DFT results

Formula & Symmetry & Case & Functional & E$_{vac}$ − E$_{VBM}$ [eV] \\
\hline
high-temperature clinoenstatite (MgO$_{3}$Si) & C2/c, No. 15 & (001) surface, 4.9 Å thick film & HSE06@PBE & 7.09 \\